First-principles data

We ran PBEsol ΔSCF on r²SCAN+rVV10 geometries on a C atom (in C8H10O2Ru; bonded to 3 H and C; one of 2 alike) of the adsorbed product of the step Ru(dmbd)(CO)3 → Ru(dmbd)(CO)2* + CO (dmbd = 2,3-dimethylbutadiene) on surface-hydroxylated (0001) α-Al2O3 (areal density of bridging OH = 15.3 nm⁻²) (adsorbed at a surface density of 0.73 × 10¹⁴ per cm²) (remark: its lab check passed, but had no case like this; the product may have lower forms) and found that its core-level C 1s binding energy (from the vacuum level of the adsorbate-free surface, calibrated to one measured line) is 289.81 eV. When a Si dangling bond (backed by three N) near the interface of SiO2 on Si3N4 (2.0 Å into the amorphous Si3N4 from interface 1, total charge 0, reaction: Si-H → bare Si + H on a nearby anion) is calculated with RPBE (remark: one path at one site in one model; the products have a lower arrangement; not checked against measurements), the reverse barrier is 1.31 eV and the reaction energy (final less initial state) is 1.79 eV. When W monovacancy in a freestanding 2H-phase WS2 monolayer is calculated with HSE06 (remark: the spin is unsure; such sites, shapes and spins missed their lab check), the net spin moment (charge -2) is 2 μB. We ran HSE06 ΔSCF on r²SCAN+rVV10 geometries on a surface Mg atom (bonded to 5 O, and to N of the adsorbate; 0.2 Å above the adsorbate-free surface's top heavy atom; one of 3 alike) beside intact adsorbed Hf(NMe2)4 on bare MgO(100) (coverage 0.71 per nm²) (remark: its lab check passed, but had no case like this) and found that its core-level Mg 2p3/2 binding-energy shift (relative to the substrate's own line) is 0.42 eV.